Calculated properties

formula, system, functional, remark, result
one H2O molecule on free-standing graphene with a ten-atom hole (two fused rings) whose 8 rim atoms each carry one H, -, RPBE-D3(0) on r2SCAN+rVV10 geometries, "r2SCAN+rVV10 missed its lab check on the few such cases measured; partly strain, at r2SCAN+rVV10's lattice constant; only a gas that has settled in a well meets a barrier", energy relative to the free gas (at the transition state for passing through) -0.138 eV
"one H2O molecule on free-standing monolayer 1H-MoS2 with two S vacancies, one in each face and as close as they can be", -, r2SCAN+rVV10, "r2SCAN+rVV10 missed its lab check on the few such cases measured; one such state, which may not be the lowest", energy relative to the free gas (dissociated and chemisorbed) -1.95 eV
one H2 molecule on free-standing monolayer h-BN with a single N vacancy, "the relaxed defect's two sides differ, and one is called the upper", HSE06-D3(BJ) on r2SCAN+rVV10 geometries, "r2SCAN+rVV10 missed its lab check on the few such cases measured; one such state, which may not be the lowest", energy relative to the free gas (dissociated and chemisorbed) -1.65 eV
atomic neon (one atom) on a freestanding monolayer h-BN nanosheet with a single B-site vacancy, -, rev-vdW-DF2 on r2SCAN+rVV10 geometries, "r2SCAN+rVV10 missed its lab check on the few such cases measured; partly strain, at r2SCAN+rVV10's lattice constant", energy relative to the free gas (at the transition state for passing through) 3.11 eV; barrier to pass through the sheet from its physisorption well 3.15 eV
one Ne atom on free-standing pristine monolayer 1H-MoSe2, -, rev-vdW-DF2 on r2SCAN+rVV10 geometries, "r2SCAN+rVV10 missed its lab check on the few such cases measured; partly strain, at r2SCAN+rVV10's lattice constant", energy relative to the free gas (at the transition state for passing through) 6.83 eV; barrier to pass through the sheet from its physisorption well 6.87 eV; barrier from its well within the opening to the highest point of its way through 0.184 eV
atomic argon (one atom) on a freestanding monolayer h-BN nanosheet with a single N-site vacancy, "the relaxed defect's two sides differ, and one is called the upper", rev-vdW-DF2 on r2SCAN+rVV10 geometries, "r2SCAN+rVV10 missed its lab check on the few such cases measured; partly strain, at r2SCAN+rVV10's lattice constant", energy relative to the free gas (at the transition state for passing through) 8.65 eV; barrier to pass through the sheet from its physisorption well on the upper side 8.75 eV
one helium atom on suspended defect-free graphene, -, rev-vdW-DF2 on r2SCAN+rVV10 geometries, "r2SCAN+rVV10 missed its lab check on the few such cases measured; partly strain, at r2SCAN+rVV10's lattice constant", energy relative to the free gas (at the transition state for passing through) 10.26 eV; barrier to pass through the sheet from its physisorption well 10.28 eV
one Ar atom on free-standing graphene with a 21.8° tilt boundary of pentagons and heptagons, -, RPBE-D3(0) on r2SCAN+rVV10 geometries, "r2SCAN+rVV10 missed its lab check on the few such cases measured; bonds of the sheet break open; partly strain, at r2SCAN+rVV10's lattice constant", energy relative to the free gas (at the transition state for passing through) 14.63 eV; barrier to pass through the sheet from its physisorption well 14.71 eV